Cleavage along the (110) plane of AlP (F-43m, cubic) (interlayer spacing 1.94 Å at the cut, mixed Al/P termination on both faces) was studied in r2SCAN, where its traction (at a rigid opening of 0.15 Å) equals 10.1 GPa, its traction (at a rigid opening of 0.3 Å) equals 16.1 GPa, its traction (at a rigid opening of 0.45 Å) equals 19.2 GPa, its traction (at a rigid opening of 0.6 Å) equals 20.4 GPa, its traction (at a rigid opening of 0.64 Å) equals 20.4 GPa and its traction (at a rigid opening of 0.8 Å) equals 19.8 GPa. the elementary step CF3CHO* + * → CF3CO* + H* on Ir(100) was studied in RPBE//rev-vdW-DF2 (remark: not checked against measurements), where its reaction energy (each species adsorbed separately) equals -0.84 eV. Within r2SCAN, an O atom (bonded to 3 In; 2.90 Å from the defect) at interstitial H (charge -1; as H on metal; nearest metals In at 1.9 Å, In at 1.9 Å, In at 3.2 Å, In at 3.2 Å and In at 3.5 Å) in a-In-Zn-O (cation ratio In:Zn = 5:1) (remark: such values missed their lab check; a learned potential made the glass; usually not the lowest form at this charge; includes a lasting rearrangement of the glass) is found to have a quadrupole coupling C_Q of ¹⁷O of 2.92 MHz and a field-gradient asymmetry η of 0.89. Within ωB97X-D3(BJ), an intermediate formed when GaHF2 undergoes gas-phase ligand exchange with BH3 to yield GaH2F and BH2F (singlet state, old and new bonds both present) is found to have an entropy at 298 K and 1 bar relative to the separated reactants of -137.9 J/(mol K), a Ga-B distance (additional bond between the two reactants) of 2.35 Å, a Ga-B Mayer bond order (additional bond between the two reactants) of 0.20 and a total Hirshfeld charge on the first reactant's atoms of 0.11 e. Within HSE06 ΔSCF on r²SCAN+rVV10 geometries, a surface O atom (bonded to Si, and to Al of the adsorbate; level with the adsorbate-free surface's top heavy atom) beside reacted Al(NMe2)3 (turned into C6H20AlN3 (with H2 from the slab, on O)) on α-SiO2(0001) (quartz) with 9.7 geminal Si–OH groups per nm² (θ = 0.70 nm⁻²) (remark: its lab check passed, but had no case like this; other products may be lower) is found to have a core-level O 1s binding energy (from the vacuum level of the adsorbate-free surface, calibrated to one measured line) of 537.13 eV and a core-level O 1s binding-energy shift (relative to the substrate's own line) of -0.85 eV. A surface Hf atom (bonded to 6 O, and to O of the adsorbate; 1.2 Å below the adsorbate-free surface's top heavy atom) beside intact adsorbed RuO4 on HfO2(001) (monoclinic, clean surface) (θ = 0.95 nm⁻²) was studied in PBEsol ΔSCF on r²SCAN+rVV10 geometries (remark: its lab check passed, but had no case like this; the surface is metastable, as it has a lower form; a bond of the surface opens; less sure for a transition metal in a compound), where its core-level Hf 4f7/2 binding-energy shift (relative to the substrate's own line) equals -0.13 eV. a threefold-coordinated Si atom with one dangling bond and three Si neighbours, near the interface between HfSiO4 and Si(001) (0.5 Å into the Si from interface 2, the lower (001) face of Si against HfSiO4, total charge 0, reaction: Si• + H2O → Si-OH + H) was studied in r²SCAN+rVV10 (remark: one path at one site in one model; the released atom ends up bonded, not free; an end point may not be fully relaxed; the path dips below its start; the path dips below its end; not checked against measurements), where its reaction energy (final less initial state) equals -0.22 eV. Sb-site W (W_Sb) in BiSbTe3 (P2/m, monoclinic) (ordered alloy, elemental reference states for all atomic chemical potentials) was studied in HSE06 (remark: an unsure finite-size correction; a hybrid suits this metal reservoir poorly; not checked against measurements), where its formation energy with Fermi level in mid gap equals 1.34 eV, its most stable charge with Fermi level in mid gap equals 0.00 e, its formation energy with Fermi level at valence band top (charge +1) equals 1.32 eV and its formation energy with Fermi level at valence band top (charge 0) equals 1.34 eV. Within HISS, an oxygen–zinc divacancy (V_O–V_Zn) in wurtzite ZnO (spin magnetic moments of 1 and 0 μB in charge states +1 and 0, respectively) (remark: such values missed their lab check) is found to have a relaxation energy (charge +1, from the geometry of charge 0) of 0.92 eV, a Huang Rhys factor (charge +1, from the geometry of charge 0) of 30, an effective phonon energy (charge +1, along the +1/0 configuration coordinate) of 27 meV, a relaxation energy (charge 0, from the geometry of charge +1) of 1.09 eV, a Huang Rhys factor (charge 0, from the geometry of charge +1) of 30 and an effective phonon energy (charge 0, along the +1/0 configuration coordinate) of 32 meV. Within HSE06 on r²SCAN geometries, the recoil ejection of SiBr from the surface of β-Si3N4(0001) with 6.0 NH2 and 6.0 NH per nm², then modified (NH2 replaced by Br: 0.7 per nm²) (kick along the outward normal to the group SiBr as a whole, which has 3 Si-N bonds to the surface and whose Si lies 2.30 Å below the highest atom, 1.50 nm² cell at 0 K) (remark: not checked against measurements) is found to have a frozen-atom removal energy (to take neutral SiBr far away with every atom frozen) of 12.83 eV. Hf(cyclo[CCHCHCHCH])CpCl2 adsorbed on Si-terminated HfSi(210) (axes b < c < a) was studied in RPBE//rev-vdW-DF2 (remark: the same calculation in rev-vdW-DF2 missed its lab check; an adsorbate's ring lies on the surface, and has nearly left its metal), where its formation energy (against Hf(s), CH4(g), HCl(g) and H2(g)) equals 8.70 eV. Al(CH3)* on Al/Cu-terminated η2-CuAl(001), Miller indices in the b < c < a setting was studied in rev-vdW-DF2, where its net Bader charge on the adsorbate equals 0.48 e, its work function change on adsorption (one adsorbate per 1.23 nm²) equals 0.25 eV and its highest harmonic wavenumber of the adsorbate equals 3021 cm-1. Within RPBE, a single Nb adatom at a close-packed step of Cu(100) (remark: the same calculation in r2SCAN+rVV10 missed its lab check on barriers; the adatom is metastable, as it's lower once it enters or rearranges the surface; functionals disagree on its spin) is found to have a hopping barrier on the upper terrace of 0.543 eV, a hopping barrier along the step's foot of 0.303 eV, a barrier for descending the step by a hop, from its upper edge of 1.094 eV, a Ehrlich-Schwoebel barrier by a hop (descent saddle less terrace saddle) of 0.634 eV, a barrier for descending the step by exchange, from its upper edge of 0.290 eV and a Ehrlich-Schwoebel barrier by exchange (descent saddle less terrace saddle) of -0.170 eV. Within HSE06, N on O's site next to interstitial Cu in alpha-Al2O3 (R-3c) (charge -1, spin 1/2, about C1 symmetry, nucleus: O with 4 Al at 1.85 to 2.08 Å, 2.08 Å from the atom with the most spin) (remark: this charge is never the stable one; the sign means little, as η is near 1) is found to have a quadrupole coupling eQVzz/h of ¹⁷O of 2.63 MHz and a field-gradient asymmetry η of 0.99. Within RPBE-D3//r²SCAN+rVV10, the W(CO)6/AlN(10-10) adsorption system with a bare substrate (coverage 1.08 per nm², reacted: split into WC6O5 (on Al and N) and O (on Al), 1 C-O bond opened) (remark: not checked against measurements; other products may be lower) is found to have a reactive adsorption energy from the gas (negative if exothermic) of -5.26 eV. Within HSE06, As-site Te neighboring an Al-site vacancy (Te_As–V_Al) in zinc-blende AlAs (lowest-energy configuration for each charge state) (remark: not checked against measurements) is found to have a transition level above valence band (-1/-2) of 1.07 eV, a pressure coefficient of the transition level's height above the valence band (-1/-2) of -10 meV/GPa and a pressure coefficient of the transition level's depth below the conduction band (-1/-2) of -11 meV/GPa. Within r2SCAN, an extra Mg atom in amorphous W2C (relaxed from the largest voids, mean over sites) (remark: this method missed its lab check; a learned potential made the glass; an estimate, as the glass settled further at some sites; single hops understate the barrier to diffusion) is found to have a solution energy at the easiest hop's saddle (against bulk Mg) of 3.87 eV. Within HSE06//r²SCAN+rVV10, initially bare Si(111)-(2×2) adatom–rest-atom surface after adsorption of 0.7 HF per nm² (lateral cell area of 1.53 nm²) (remark: a rebuilt layer, which a real surface needn't reach; r2SCAN+rVV10 missed its lab check on level shifts) is found to have a shift of the vacuum level from the unmodified surface (against the potential deep in the slab) of 0.09 eV. Si2H6* on I-precovered Mo(110), 5.3 I nm⁻² (simulation cell of 1.12 nm² in the surface plane) was studied in rev-vdW-DF2 (remark: this method missed its lab check on clean surfaces; an adsorbed state may be short-lived; only a state on top of the layer, and a chemisorbed one may have been missed; it may split as it lands), where its adsorption energy (negative if bound) equals -0.28 eV. anatase TiO2 (I41/amd) containing 1.8×10²¹ cm⁻³ substitutional W on Ti sites (6.25% site fraction) (periodic neutral impurities, r2SCAN lattice of the undoped host, spin-orbit coupling neglected) was studied in LAK on r²SCAN geometries (remark: the same calculation in HSE06 missed its lab check), where its optical effective mass along c (undoped host with as many electrons in rigid bands) equals 19.6 m_e and its optical effective mass perpendicular to c (undoped host with as many electrons in rigid bands) equals 1.03 m_e. the gas-phase formation of WH3(O)Cl and SiH3Cl from WH2(O)Cl2 and SiH4 via ligand exchange was studied in transition-state theory with Eckart tunneling on r²SCAN-D4//ωB97X-D3(BJ) (ωB97X-V for some structures) (remark: not checked against measurements), where its log10 of the rate constant in cm³ molecule⁻¹ s⁻¹ (100 °C, high-pressure limit) equals -24.2, its log10 of the rate constant in cm³ molecule⁻¹ s⁻¹ (200 °C, high-pressure limit) equals -21.9, its log10 of the rate constant in cm³ molecule⁻¹ s⁻¹ (300 °C, high-pressure limit) equals -20.4 and its log10 of the rate constant in cm³ molecule⁻¹ s⁻¹ (400 °C, high-pressure limit) equals -19.4. A substitutional Pd atom (Pd_C) in cubic diamond (C) (spin magnetic moments of 0 and 1 μB in charge states +2 and +1, respectively) was studied in r2SCAN (remark: the carrier changes its orbital on the way; such barriers missed their lab check, and real ones can be far lower), where its classical capture barrier from the configuration-coordinate curves (hole capture at charge +1) equals 0.19 eV and its Marcus capture barrier (hole capture at charge +1) equals 0.19 eV. the gas-phase formation of GeH3Cl and SiH3Cl from GeH2Cl2 and SiH4 via ligand exchange was studied in ωB97X-D3(BJ), where its activation entropy at 298 K and 1 bar (from separated reactants, singlet path) equals -131.6 J/(mol K) and its zero-point contribution to the activation enthalpy (from separated reactants, singlet path) equals 6.4 kJ/mol. the elementary step SiHCl3* + * → SiHCl2* + Cl* on Rh(100) was studied in rev-vdW-DF2 (remark: it probably has a faster way to split; further bonds break past the saddle), where its Cl-Si distance in the transition state (breaking bond) equals 2.09 Å, its magnitude of the transition state's imaginary frequency (rigid slab) equals 117 cm-1, its net Bader charge on the adsorbate in the transition state equals -0.01 e and its zero-point correction to the forward barrier equals -0.01 eV. Si2H6* → 2 SiH3* on acac-precovered Ru(0001) (1.9 acac/nm²) (1.59 nm² cell, acac: acetylacetonate) was studied in harmonic transition-state theory on optB88-vdW//rev-vdW-DF2 (remark: the same calculation in rev-vdW-DF2 missed its lab check on clean surfaces' barriers; the barrier may be too high, as the path starts above the reactants' lowest state; an earlier saddle may be higher), where its log10 of the reaction probability per collision from the gas (300 °C, if the layer doesn't block it) equals 0.0. Within r²SCAN+rVV10, monoclinic (P21/c) HfO2 with La on 3.12% of the cation sites and V on 3.12% of the cation sites (stress-free, one quasi-random Hf30LaVO64 cell) is found to have an effective coordination number of O of 3.3 and a mean bond length of O of 2.118 Å. the first transition state in the aqueous oxidation of the Si-Si bond of Si(OH)3-SiH2F (a cluster model of silicon) by HO2⁻ (3 further explicit waters, etchant at 1 mol/L, multistep oxidation; at this point: Si-O forms and H transfer) was studied in B3LYP-D4/C-PCM, where its Si-Si distance (bond to the leaving group) equals 2.358 Å and its magnitude of the imaginary frequency equals 798 cm-1. The reaction C=C + HCl → C(Cl)-CH of one molecule with one C=C bond in a-C:H with 36 at.% H (modeled as C96H54) (representative 1.36 Å C=C bond, attacked C with 3 C neighbours, partner C with 3 C neighbours at 117° and 117° to the double bond) was studied in PBE0-D3(BJ) on r²SCAN+rVV10 geometries (remark: not checked against measurements; the glass is a bond-switching model; the molecule is no longer intact at the start), where its energy of the molecule beside the bond before it reacts (relative to the free gas and the empty glass) equals 1.08 eV. Within binary-encounter-Bethe (BEB) theory on G0W0 levels//ωB97X-D3(BJ), gaseous Co(NMe2)2 (name: bis(dimethylamido)cobalt) (remark: not checked against measurements) is found to have a total electron-impact ionization cross section at 8 eV of 0.122 Å², a total electron-impact ionization cross section at 10 eV of 0.817 Å², a total electron-impact ionization cross section at 12 eV of 1.77 Å², a total electron-impact ionization cross section at 15 eV of 3.83 Å², a total electron-impact ionization cross section at 20 eV of 8.42 Å² and a total electron-impact ionization cross section at 30 eV of 15.0 Å². Within r2SCAN, interstitial H near the interface of SiO2 on Ge(001) (7.2 Å into the Ge from interface 2, bonded to 2 Ge at charge +1, bonded to 1 Ge at charge -1, Fermi level at the VBM of Ge, against H2 molecules) (remark: one site in one model; not checked against measurements) is found to have a formation energy (charge +1) of 1.34 eV, a formation energy (charge 0) of 1.57 eV and a formation energy (charge -1) of 1.73 eV. Within rev-vdW-DF2, the reaction Al(CH3)3* → Al(CH3)2* + CH3* on Al-terminated RuAl(100) precovered with 3.1 (Cp) per nm² (simulation cell of 1.61 nm² in the surface plane) (remark: the barrier may be far too high, as the path may not begin at the reactant's lowest pose) is found to have a Al-C distance in the transition state (breaking bond) of 3.65 Å, a magnitude of the transition state's imaginary frequency (rigid slab) of 84 cm-1 and a zero-point correction to the forward barrier of 0.04 eV. Within optB88-vdW//rev-vdW-DF2, H loss from CH3CH(CH2)CH3* to give CH3C(CH2)CH3* and H* on the Al-terminated (001) facet of θ-CuAl2 already covered by 8.2 N adatoms per nm² (simulation cell of 1.46 nm² in the surface plane) (remark: not checked against measurements; the surface itself rearranges; the layer rearranges into a higher form than its reference, and a lower one may exist; the layer rearranges into a lower form than its reference; the layer has a lower arrangement that the search missed; the search may have missed a lower arrangement of the layer; may include a further rebuilding of the surface) is found to have a reaction energy (each species adsorbed separately) of -0.28 eV.